1. MoCoSi (110) [F-43m], 5.8 Å film: RPBE computed E_gap 0.0 eV